| crystal | space group | system | theory | remark | surface formation energy [J m-2] |
|---|---|---|---|---|---|
| (100)-oriented Nd<sub>3</sub>Ni<sub>6</sub>Ga<sub>2</sub> surface | Im-3m, cubic | NM calculation | r²SCAN | - | 1.38 |
| LaPd | Cmcm | (101) surface | r²SCAN | - | 0.88 |
| NbNiSi | Pnma | (001) surface, no spin | r2SCAN+rVV10 | - | 3.18 |
| (10-11)-oriented TiMnAs surface | P-62m, hexagonal | - | r2SCAN+rVV10 | - | 1.91 |
| (100)-oriented InTe<sub>2</sub>Se surface | P2<sub>1</sub>/m, monoclinic | - | r2SCAN+rVV10 | - | 0.35 |
| AgAlSnS4 | I-4 | (101) surface | r²SCAN | - | 0.53 |
| (100)-oriented orthorhombic Ag<sub>3</sub>Sn surface | - | - | GGA-PBEsol | - | 0.78 |
| (131)-oriented Ta<sub>2</sub>Nb<sub>3</sub>B<sub>6</sub> surface | Cmmm, orthorhombic | - | r²SCAN | - | 2.94 |
| (210)-oriented cubic AlF<sub>3</sub> surface | - | - | r²SCAN | - | 0.98 |
| (001)-oriented LiSc<sub>2</sub>GaO surface | P4/mmm, tetragonal | - | r²SCAN | - | 1.42 |
| (100)-oriented Ca<sub>3</sub>Pt<sub>2</sub>Si<sub>2</sub> surface | Pbcm, orthorhombic | - | r²SCAN | - | 0.99 |
| Nb3Mo | P4/mmm | (113) surface | r²SCAN | - | 2.72 |
| Nd2CdSb4 | P-4m2 | (112) surface | r2SCAN+rVV10 | - | 0.84 |
| (10-1)-oriented Ca<sub>2</sub>GaSbO<sub>6</sub> surface | P2<sub>1</sub>/c, monoclinic | - | r²SCAN | - | 1.46 |
| (100)-oriented Ni<sub>4</sub>Al surface | P4/mmm, tetragonal | - | r²SCAN | - | 2.48 |
| BiAlO3 | Pcca | (001) surface | r²SCAN | - | 0.71 |
| (013)-oriented Y<sub>2</sub>CoGe<sub>4</sub> surface | Amm2, orthorhombic | NM calculation | r²SCAN | - | 1.21 |
| Ti2NbMo2 | R-3m | (0001) surface | r²SCAN | - | 2.42 |
| (102)-oriented Ga<sub>4</sub>SnAs<sub>2</sub>S surface | I-42m, tetragonal | - | r2SCAN+rVV10 | - | 0.76 |
| AgSn2As3 | Cc | (001) surface | r2SCAN+rVV10 | - | 0.67 |
| (001)-oriented Mn<sub>4</sub>Pt<sub>10</sub>ZnGe surface | P2/m, monoclinic | - | r²SCAN | - | 1.68 |
| (31-2)-oriented In<sub>2</sub>Sn<sub>5</sub>Bi<sub>2</sub> surface | C2/m, monoclinic | - | r2SCAN+rVV10 | perhaps lowered by a distortion | 0.35 |
| (201)-oriented BiPtTe surface | P2<sub>1</sub>3, cubic | - | RPBE | - | 0.38 |
| (211)-oriented V<sub>6</sub>PdGa surface | Pm-3, cubic | - | r²SCAN | - | 2.38 |
| (001)-oriented Co<sub>6</sub>Zn<sub>2</sub>CN surface | P4/mmm, tetragonal | - | r²SCAN | - | 1.71 |
| (2-1-13)-oriented Nb<sub>3</sub>Mo<sub>3</sub>SnSi surface | R3, rhombohedral | - | r²SCAN | - | 2.45 |
| (100)-oriented Cd<sub>3</sub>BeSe<sub>4</sub> surface | P-43m, cubic | - | r2SCAN+rVV10 | - | 0.65 |
| HfZrC | Imma | (001) surface | r²SCAN | - | 1.94 |
| (114)-oriented Y<sub>3</sub>HfGa<sub>12</sub> surface | P4/mmm, tetragonal | - | r²SCAN | - | 0.87 |
| (010)-oriented InAl<sub>3</sub>N<sub>4</sub> surface | Cm, monoclinic | - | r²SCAN | - | 1.97 |
| NdIrSi3 | I4mm | (112) surface | r²SCAN | - | 1.41 |
| (110)-oriented Nb<sub>3</sub>B<sub>2</sub> surface | P4/mbm, tetragonal | - | r²SCAN | - | 3.46 |